Computed values

According to PET-OMat-S (machine-learned potential), intermetallic CoAlRuCu (I4/mmm, tetragonal) has a V/N of 12.5 A^3/atom.

At the GGA-PBEsol level, intermetallic V5Ag (Cmmm, orthorhombic) shows a V/N of 13.6 A^3/atom.